Simulation summary

Task: estimate the PW6B95-D3(BJ)//ωB97X-D3(BJ) result for gaseous IrF4I2 (remark: the doublet is spin-contaminated, so the true gap may be twice this; a species has a lower, rearranged form; strong spin-orbit coupling is left out).
Answer: doublet–quartet energy difference E(doublet) − E(quartet) 16.3 kJ mol⁻¹